| Crystal | Case | Functional | Remark | ΔrE for separately adsorbed species [eV] |
|---|---|---|---|---|
| cleavage of adsorbed N2H4 into 2 surface-bound NH2 fragments on the (211) surface of rhodium already carrying 1.7 acetylacetonate groups per square nanometer | 1.78 nm² cell, acac: acetylacetonate | r2SCAN+rVV10//rev-vdW-DF2 | not checked against measurements; the slab's lower magnetic state isn't used | -2.01 |